First-principles data

According to r2SCAN meta-GGA, a (11-20)-oriented K₆O₂Se surface in P-31m, trigonal (10.3 Å slab) has a surface energy of 0.29 J/m².
According to PBEsol+SOC, a sheet of MnPtSe4 in C2/m (1 layer) (remark: not the ground state) has a net magnetic moment of 0.50 μB per atom.
At the DFT (PBEsol) level, Ti₈Ta₈C₁₅N in Fmm2, orthorhombic shows a density of states within about 0.4 eV of the Fermi level of 0.279 states/eV per atom.
According to r2SCAN meta-GGA, a V(Ti)⁰ center (site 3 of 3) in TaTi₅O₁₂ in C2/m, monoclinic (simulation box of 36 atoms) has a mean outward shift of the defect site's first shell of neighbours of 0.157 Å and a largest shift of a host atom of 0.194 Å.
According to HSE06 hybrid DFT, YPdAuAg in I-4m2, tetragonal has a density of states within about 0.2 eV of the Fermi level of 0.406 states/eV per atom and a mean Fermi velocity of 5.724 10⁵ m/s.
According to r2SCAN meta-GGA, MgYRh2Sn2 in C2/m has a density of states within about 0.4 eV of the Fermi level of 0.459 states/eV per atom.
At the r2SCAN meta-GGA level, a Co(Nb)⁰ center (site 2 of 2) in TiTaNb₂Co₁₂ in R3m, rhombohedral (simulation box of 48 atoms) shows a mean outward shift of the defect site's first shell of neighbours of -0.081 Å and a largest shift of a host atom of 0.086 Å.
At the DFT (PBEsol) level, Pb substituting for Li (site 1 of 3) in Li5ReO6 in C2/m (1 in 20) shows a net spin moment of the cell of 1 μB and a largest spin moment on one atom of 0.137 μB.